Crystal  Symmetry  System  Method  Remark  Directionally averaged hole effective mass (harmonic mean) [m_e]
CoFCl  P21/m  isolated sheet, 1 monolayer  DFT-HSE06  doubtful  2.776
Zn3P2O8  P-1  -  r²SCAN+D3(BJ)  -  1.690